DFT results

tetragonal (P42/nmc) phase of HfO2 doped with Y on 12.5% of cation sites, with 3.12% of the O sites vacant for charge compensation, polar-phase (001) in-plane lattice, ε_∥ = -2%, this phase in its lowest-energy epitaxial orientation, single quasirandom Hf28Y4O62 supercell by r2SCAN+rVV10 (remark: the tetragonal cell is distorted, and is tetragonal only on average) -> Born effective charge Z* of Y (average) 3.95 e, Born effective charge Z* of Hf (average) 5.20 e, Born effective charge Z* of O (average) -2.60 e